With MS2, we obtain for orthorhombic NbW2VO8 (#47) (remark: doubtful) a calculated energy gap of 0.0 eV.
With GGA-PBEsol, we obtain for the (110) surface of Ti2AuCu (P4mm) (6.8 Å film) a calculated energy gap of 0.0 eV.